| Compound | Symmetry | Functional | Density [g/cm3] | E_compound − E_competing phases [meV per atom] | Atomisation energy per atom [eV/atom] |
|---|---|---|---|---|---|
| Cs4Hg3Cd3Te6S2 | C2 | r2SCAN | 5.64 | 24 | 2.28 |